Computed values

crystal, case, method, remark, result
Rh thermal ALD on Rh(111) with RhF6 as the precursor and SiH4 as the co-reactant, "doses: 10 Pa for 2 s then 100 Pa for 10 s, with 5 s purges", a mean-field microkinetic model on rev-vdW-DF2 (worse than guessing on published processes), "this model missed its lab check; some by-products' volatility is assumed; saturation is unsure, as dense layers rebuild the surface; by-products leave only because the model's crowding weakens their binding; self-limited growth", net Rh growth per cycle (200 °C) 7.1 atoms/nm²; net Rh growth per cycle (300 °C) 8.6 atoms/nm²; net Rh growth per cycle (400 °C) 8.9 atoms/nm²
"thermal ALD of RhSi on silicon-terminated RhSi(011) (MnP structure type, b < a < c) with bis(ethylene)(cyclopentadienyl)rhodium as the precursor followed by SiH3CH3 as the co-reactant", "doses: 10 Pa for 2 s then 100 Pa for 10 s, with 5 s purges", a mean-field microkinetic model on r²SCAN+rVV10//rev-vdW-DF2 (worse than guessing on published processes), "this model missed its lab check; the model has no sink for the precursor's carbon, so any that stays limits growth; self-limited growth, with solid C favoured", net Rh growth per cycle (400 °C) 1.8 atoms/nm²; net Si growth per cycle (400 °C) 2.5 atoms/nm²